{"formula": "a free-standing (010) film of 6 cation layers cut from polar orthorhombic (Pca21) ZrO2", "case": "polar axis c, with 4 H2O taken up on each face per 27 Å² cell", "xc": "r²SCAN+rVV10", "remark": "not checked against measurements", "mid-film polar off-centering as a proportion of bulk, measured along the bulk off-centering direction [%]": 91, "magnitude of the cation off-centring relative to the anions, parallel to the surface, at the centre of the film [Å]": 0.264, "magnitude of the out-of-plane cation–anion polar displacement at the film center [Å]": 0.006}
{"formula": "a free-standing (011) film of 8 cation layers cut from polar orthorhombic (Pca21) Hf0.5Zr0.5O2", "case": "polar axis c, Hf and Zr in alternate planes, with 1 × (F⁻ added on the positive face and H⁺ added on the negative face) per 37 Å² cell", "xc": "r²SCAN+rVV10", "remark": "not checked against measurements", "mid-film polar off-centering as a proportion of bulk, measured along the bulk off-centering direction [%]": 105, "magnitude of the cation off-centring relative to the anions, parallel to the surface, at the centre of the film [Å]": 0.213, "polar displacement of cations relative to anions at the film center, toward the positive surface [Å]": 0.217}